We ran PBEsol ΔSCF on r2SCAN+rVV10 geometries on a surface C atom (bonded to 3 H, and to B of the adsorbate; 0.5 Å below the adsorbate-free surface's top heavy atom) beside reacted BH3 (turned into CH6B (with CH3 from the slab, on Si)) on α-cristobalite SiO2(101) with 2.4 OSiMe3 and 2.4 OH per nm² (coverage 0.61 per nm²) (remark: its lab check passed, but had no case like this; one of several forms of this termination; other products may be lower) and found that its C 1s binding energy (referenced to the vacuum level of the adsorbate-free surface, calibrated to one measured line) is 288.93 eV.
When a C atom (bonded to H, 2 C and Ru; one of 5 alike) of intact adsorbed RuCpEt(CO)2 on (-111)-oriented monoclinic HfO2 after surface hydroxylation (2.3 × 10¹⁴ terminal and 2.3 × 10¹⁴ bridging OH groups/cm²) (adsorbed at an areal density of 0.76/nm²) is calculated with PBEsol ΔSCF on r2SCAN+rVV10 geometries (remark: its lab check passed, but had no case like this), the C 1s binding energy (referenced to the vacuum level of the adsorbate-free surface, calibrated to one measured line) is 290.53 eV.
We ran PBEsol ΔSCF on r2SCAN+rVV10 geometries on a C atom (in C2H2; bonded to H and C, and to Cl of the surface) of reacted C2H2 (turned into C2H2Cl (with Cl from the slab, on Si)) on chlorine-passivated Si(100)-2×1 surface with a single Cl on every dimer atom (adsorbed at an areal density of 0.85/nm²) (remark: other products may be lower; less sure, as electrons probably drifted into a level that the hole pulls down) and found that its C 1s binding energy (referenced to the vacuum level of the adsorbate-free surface, calibrated to one measured line) is 290.72 eV.
We ran r2SCAN ΔSCF on r2SCAN+rVV10 geometries on a C atom (in C14H17Ru; bonded to H and 2 C, and to 2 Ta of the surface) of reacted Ru(EtCp)2 (split into C14H17Ru (on Ta) and H (on Ta)) on clean (110) surface of tantalum (adsorbed at an areal density of 0.81/nm²) (remark: its lab check passed, but had no case like this; other products may be lower) and found that its binding energy of the C 1s photoemission line (zero at the Fermi level, calibrated using one measured line) is 284.33 eV.